DFT results

Crystal & Symmetry & Case & Theory & Remark & Result \\
\hline
BaCa3MgTe5 & Cm, monoclinic & - & r2SCAN & - & volume 34 Å³ per atom \\
Hf4SbAs3Bi4 & I4mm, tetragonal & - & PET-OMat-S (machine-learned potential) & - & volume 25 Å³ per atom \\
CsKAgSb & Ama2 & - & PBEsol & - & mean electronic relative permittivity 7.327; long-wavelength refractive index (mean over directions) 2.707 \\
Sc2YAl2N5 & R3m, rhombohedral & -1.5% biaxial strain in the (0001) plane & PET-OMat-S+D3(BJ) (machine-learned potential) & without LO-TO splitting & highest zone-center phonon frequency 719 cm⁻¹ \\
V2TaNbC4 & P2/m, monoclinic & - & OFR2 & - & formation energy -0.6 eV per atom \\
W5Mo3 & Pm, monoclinic & - & LDA & doubtful: it includes the strain energy of another functional's geometry & formation energy 0.1 eV per atom \\
K2CrH5 & P4/mmm, tetragonal & - & WC & doubtful: it includes the strain energy of another functional's geometry & formation energy -0.2 eV per atom \\
Li3Tl & Fm-3m, cubic & +1% biaxial strain in the (111) plane & PBEsol & without LO-TO splitting & highest zone-center phonon frequency 351 cm⁻¹ \\